Calculated properties

| compound | system | functional | remark | result |
|---|---|---|---|---|
| amorphous In-Ga-Zn oxide (In:Ga:Zn = 4:2:3) | In atom (with a share of the trapped electrons; neighbours O at 2.16, 2.18, 2.24, 2.25 and 2.28 Å; nearest metal In at 2.80 Å; 4.8 Å from the defect) at interstitial H (charge -1; as a hydroxyl; nearest metals In at 2.6 Å, In at 2.7 Å, In at 2.8 Å, In at 2.8 Å and Zn at 3.1 Å) | HSE06 ΔSCF on r²SCAN geometries | not checked against measurements; a learned potential made the glass; it may ionize in a larger cell; metals trap two of the electrons, and in HSE06 such forms are almost never as stable as charge +1; includes a lasting rearrangement of the glass; without the cell's charged background, about 0.2 eV higher per unit of positive charge | XPS chemical shift ΔE_b of the In 3d level relative to its mean in the defect-free film -0.47 eV |
| amorphous In-Ga-O with In:Ga = 3:1 | In atom (with a share of the trapped electrons; neighbours O at 2.12, 2.13, 2.14 and 2.34 Å; nearest metal In at 3.00 Å; 1.79 Å from the defect) at an O vacancy (charge 0; the missing O was bonded to 3 In; nearest metals In at 1.8 Å, In at 2.2 Å, In at 2.3 Å, In at 2.8 Å and Ga at 3.8 Å) | HSE06 ΔSCF on r²SCAN geometries | not checked against measurements; a learned potential made the glass | XPS chemical shift ΔE_b of the In 3d level relative to its mean in the defect-free film -0.28 eV |
| low-density amorphous InGaZnO4 (5.53 g/cm³) | In atom (neighbours O at 2.04, 2.05, 2.06, 2.15 and 2.62 Å; nearest metal In at 3.15 Å; 2.63 Å from the defect) at interstitial H (charge +1; as a hydroxyl; nearest metals Zn at 2.3 Å, Ga at 2.5 Å, In at 2.6 Å, Zn at 2.8 Å and In at 2.9 Å) | HSE06 ΔSCF on r²SCAN geometries | not checked against measurements; a learned potential made the glass; without the cell's charged background, about 0.2 eV higher per unit of positive charge | XPS chemical shift ΔE_b of the In 3d level relative to its mean in the defect-free film 0.67 eV |
| In2O3 with an amorphous structure | In atom (neighbours O at 2.08, 2.13, 2.17 and 2.24 Å; H at 1.89 Å; nearest metal In at 3.17 Å; 1.88 Å from the defect) at an O vacancy holding one H (charge +1; as H on metal; the missing O was bonded to 3 In; nearest metals In at 1.9 Å, In at 2.0 Å, In at 2.9 Å, In at 3.6 Å and In at 3.7 Å) | r²SCAN ΔSCF | not checked against measurements; a learned potential made the glass; without the cell's charged background, about 0.2 eV higher per unit of positive charge | XPS chemical shift ΔE_b of the In 3d level relative to its mean in the defect-free film 0.53 eV |
| amorphous In-Ga-Zn oxide (In:Ga:Zn = 5:1:3) | nearest metal to an H on metal at an O vacancy holding two H (charge 0) | r²SCAN ΔSCF | not checked against measurements; a learned potential made the glass; some sites include a lasting rearrangement of the glass | In 3d BE shift vs. the defect-free film's In mean (average of 6 In sites) 0.12 eV; lower end of the range of In 3d binding-energy shifts ΔE_b at 6 In sites (zero at the In mean of the film without defects) -0.57 eV; In 3d BE shift vs. the defect-free film's In mean (highest of 6 sites occupied by In) 0.59 eV; 1σ of the In 3d CLS (N = 6 sites with In as that atom) 0.39 eV |
| amorphous In-Zn-O with In:Zn = 5:1 | metal with a share of the trapped electrons at an O vacancy (charge 0) | HSE06 ΔSCF on r²SCAN geometries | not checked against measurements; a learned potential made the glass; most sites may ionize in a larger cell; some sites aren't minima in HSE06; some sites include a lasting rearrangement of the glass | In 3d BE shift vs. the defect-free film's In mean (average of 10 In sites) -0.41 eV; lower end of the range of In 3d binding-energy shifts ΔE_b at 10 In sites (zero at the In mean of the film without defects) -0.82 eV; In 3d BE shift vs. the defect-free film's In mean (highest of 10 sites occupied by In) 0.36 eV; 1σ of the In 3d CLS (N = 10 sites with In as that atom) 0.36 eV; average In 3d chemical shift for indium bonded to 3 O (3 sites, relative to the mean indium binding energy in the defect-free film) -0.36 eV; average In 3d chemical shift for indium bonded to 4 O (3 sites, relative to the mean indium binding energy in the defect-free film) -0.32 eV |
| amorphous Al2O3/amorphous InGaZnO4 heterostructure | In atom (bonded to 5 O at 2.00 to 2.43 Å; 2.1 Å from the defect's centre; 1.1 Å into the amorphous InGaZnO4 from the interface) at an O vacancy (charge +2; 0.4 Å into the amorphous Al2O3 from the interface) in a stack | r²SCAN ΔSCF on HSE06 geometries | atoms' shifts narrowly missed their lab check; one small model of the interface; includes a wider rearrangement of the stack; atoms move off their sites | In 3d core-level shift with respect to the mean binding energy in the interior of a-InGaZnO4 without the defect 0.65 eV |
| amorphous In-Ga-Zn oxide (In:Ga:Zn = 2:1:2) | In atom (neighbours O at 2.05, 2.11, 2.16 and 2.19 Å; H at 1.87 Å; nearest metal Zn at 3.07 Å; 1.87 Å from the defect) at an O vacancy holding two H (charge 0; as two H on metals; the missing O was bonded to 3 In and 1 Ga; nearest metals Ga at 1.9 Å, In at 2.3 Å, In at 2.6 Å, In at 2.6 Å and Ga at 3.3 Å) | HSE06 ΔSCF on r²SCAN geometries | not checked against measurements; a learned potential made the glass | XPS chemical shift ΔE_b of the In 3d level relative to its mean in the defect-free film -0.12 eV |
| amorphous InGaZnO_x (In/Ga/Zn molar ratio 5/1/6) | In atom (with a share of the trapped electrons; neighbours O at 2.15, 2.21, 2.24 and 2.26 Å; nearest metal Zn at 2.72 Å; 4.64 Å from the defect) at an O vacancy holding one H (charge -1; as H on metal; the missing O was bonded to 1 In, 1 Ga and 2 Zn; nearest metals Zn at 1.9 Å, Ga at 1.9 Å, In at 2.2 Å, Zn at 2.3 Å and Zn at 3.4 Å) | r²SCAN ΔSCF | not checked against measurements; a learned potential made the glass; it may ionize in a larger cell; metals trap two of the electrons, and in HSE06 such forms are almost never as stable as charge +1; without the cell's charged background, about 0.2 eV higher per unit of positive charge | XPS chemical shift ΔE_b of the In 3d level relative to its mean in the defect-free film -0.59 eV |
| amorphous InGaZnO_x (In/Ga/Zn molar ratio 2/1/1) | In atom (neighbours O at 2.06, 2.07, 2.07 and 2.13 Å; nearest metal In at 3.24 Å; 2.23 Å from the defect) at an O vacancy (charge +2; the missing O was bonded to 3 In; nearest metals In at 2.2 Å, In at 2.5 Å, Ga at 2.7 Å, Zn at 2.7 Å and Zn at 2.8 Å) | HSE06 ΔSCF on r²SCAN geometries | not checked against measurements; a learned potential made the glass; includes a lasting rearrangement of the glass; without the cell's charged background, about 0.2 eV higher per unit of positive charge | XPS chemical shift ΔE_b of the In 3d level relative to its mean in the defect-free film 0.75 eV |
| amorphous InGaZnO_x (In/Ga/Zn molar ratio 3/2/1) | In atom (neighbours O at 2.13, 2.19, 2.20 and 2.30 Å; H at 1.77 Å; nearest metal Ga at 2.92 Å; 1.77 Å from the defect) at an O vacancy holding one H (charge -1; as H on metal; the missing O was bonded to 2 In and 1 Zn; nearest metals In at 2.0 Å, Zn at 2.3 Å, In at 2.5 Å, Ga at 2.8 Å and Ga at 3.4 Å) | r²SCAN ΔSCF | not checked against measurements; a learned potential made the glass; it may ionize in a larger cell; metals trap two of the electrons, and in HSE06 such forms are almost never as stable as charge +1; without the cell's charged background, about 0.2 eV higher per unit of positive charge | XPS chemical shift ΔE_b of the In 3d level relative to its mean in the defect-free film 0.55 eV |
| amorphous Al2O3/amorphous InGaZn4O7 heterostructure | In atom (bonded to 6 O at 2.09 to 2.48 Å; 3.6 Å into the amorphous InGaZn4O7 from the interface) in a stack | PBEsol ΔSCF on HSE06 geometries | atoms' shifts narrowly missed their lab check; one small model of the interface | indium 3d binding energy minus its average over the interior of the amorphous InGaZn4O7 layer 0.04 eV; initial-state contribution to the In 3d core-level shift relative to the mean line inside the amorphous InGaZn4O7 0.01 eV; In 3d final-state shift vs. the mean BE inside the a-InGaZn4O7 layer 0.03 eV |
| amorphous HfO2 on amorphous In2O3 | In atom (bonded to 6 O at 2.09 to 2.38 Å; 5.1 Å into the amorphous In2O3 from the interface) in a stack | HSE06 ΔSCF | atoms' shifts narrowly missed their lab check; one small model of the interface | indium 3d binding energy minus its average over the interior of the amorphous In2O3 layer -0.31 eV |
| amorphous InGaZnO_x (In/Ga/Zn molar ratio 10/1/1) | In atom (neighbours O at 2.04, 2.07, 2.13 and 2.53 Å; H at 1.84 Å; nearest metal In at 3.22 Å; 1.84 Å from the defect) at an O vacancy holding one H (charge +1; as H on metal; the missing O was bonded to 3 In and 1 Zn; nearest metals In at 2.1 Å, In at 2.2 Å, Zn at 2.4 Å, In at 2.8 Å and In at 3.4 Å) | r²SCAN ΔSCF | not checked against measurements; a learned potential made the glass; without the cell's charged background, about 0.2 eV higher per unit of positive charge | XPS chemical shift ΔE_b of the In 3d level relative to its mean in the defect-free film 0.13 eV |
| amorphous InGaZnO_x (In/Ga/Zn molar ratio 2/3/1) | In atom (with a share of the trapped electrons; neighbours O at 2.12, 2.15, 2.23 and 2.42 Å; nearest metal In at 2.95 Å; 1.82 Å from the defect) at an O vacancy holding one H (charge -1; as H on metal; the missing O was bonded to 2 In, 1 Ga and 1 Zn; nearest metals In at 1.5 Å, In at 1.8 Å, In at 2.6 Å, In at 2.8 Å and Ga at 3.4 Å) | HSE06 ΔSCF on r²SCAN geometries | not checked against measurements; a learned potential made the glass; metals trap two of the electrons, and in HSE06 such forms are almost never as stable as charge +1; without the cell's charged background, about 0.2 eV higher per unit of positive charge | XPS chemical shift ΔE_b of the In 3d level relative to its mean in the defect-free film 0.22 eV |
| amorphous In-Ga-O with In:Ga = 1:2 | In atom (neighbours O at 2.12, 2.15, 2.19, 2.20 and 2.35 Å; H at 1.97 Å; nearest metal Ga at 3.02 Å; 1.97 Å from the defect) at an O vacancy holding two H (charge 0; as two H on metals; the missing O was bonded to 1 In and 2 Ga; nearest metals Ga at 1.9 Å, In at 2.4 Å, In at 3.1 Å, Ga at 3.3 Å and Ga at 3.4 Å) | HSE06 ΔSCF on r²SCAN geometries | not checked against measurements; a learned potential made the glass; includes a lasting rearrangement of the glass | XPS chemical shift ΔE_b of the In 3d level relative to its mean in the defect-free film -0.52 eV |
| amorphous InGaZnO_x (In/Ga/Zn molar ratio 4/1/1) | In atom (neighbours O at 2.01, 2.11, 2.12, 2.20 and 2.25 Å; nearest metal In at 3.16 Å), undefected host, quenched structure no. 1 | r²SCAN ΔSCF | not checked against measurements; a learned potential made the glass | XPS chemical shift ΔE_b of the In 3d level relative to its mean in the defect-free film 0.14 eV |
| amorphous In-Ga-O with In:Ga = 1:1 | metal atom (of those within 4 Å) whose 1s level changes most at an O vacancy (charge +2) | LAK ΔSCF on r²SCAN geometries | not checked against measurements; a learned potential made the glass; without the cell's charged background, about 0.2 eV higher per unit of positive charge; some sites include a lasting rearrangement of the glass | average In 3d chemical shift for indium bonded to 5 O (4 sites, relative to the mean indium binding energy in the defect-free film) 0.32 eV; average In 3d chemical shift for indium bonded to 6 O (4 sites, relative to the mean indium binding energy in the defect-free film) -0.18 eV |
| Al2O3 on In-terminated InAs(001) | In atom (bonded to 1 H at 1.80 Å, 2 O at 2.23 to 2.39 Å and 2 As at 2.59 to 2.63 Å; 1.0 Å into the InAs from the interface) in a stack | HSE06 ΔSCF | atoms' shifts narrowly missed their lab check; one small model of the interface | In 3d chemical shift from the average binding energy in the bulk-like region of the InAs -0.17 eV |
| model 2 of an amorphous SiO2 film on amorphous InGaZnO4 | In atom (bonded to 5 O at 2.09 to 2.29 Å; 3.7 Å from the defect's centre; 0.4 Å into the amorphous InGaZnO4 from the interface) at an O vacancy with added H (charge +1; 2.8 Å into the amorphous SiO2 from the interface) in a stack | HSE06 ΔSCF | atoms' shifts narrowly missed their lab check; one small model of the interface; atoms move off their sites | In 3d core-level shift with respect to the mean binding energy in the interior of a-InGaZnO4 without the defect 1.03 eV |
| amorphous In-Ga-O with In:Ga = 2:1 | In atom (neighbours O at 2.09, 2.12, 2.17, 2.18, 2.19 and 2.26 Å; nearest metal Ga at 2.87 Å; 2.56 Å from the defect) at interstitial H (charge +1; as a hydroxyl; nearest metals In at 2.6 Å, In at 2.6 Å, In at 2.9 Å, In at 3.2 Å and Ga at 3.4 Å) | LAK ΔSCF on r²SCAN geometries | not checked against measurements; a learned potential made the glass; without the cell's charged background, about 0.2 eV higher per unit of positive charge | XPS chemical shift ΔE_b of the In 3d level relative to its mean in the defect-free film -0.21 eV |
| amorphous In-Ga oxide (In:Ga = 1:5) | In atom (neighbours O at 2.00, 2.02, 2.13, 2.22, 2.55 and 2.57 Å; nearest metal Ga at 3.17 Å), defect-free, quenched sample 2 | r²SCAN ΔSCF | not checked against measurements; a learned potential made the glass | XPS chemical shift ΔE_b of the In 3d level relative to its mean in the defect-free film 0.07 eV |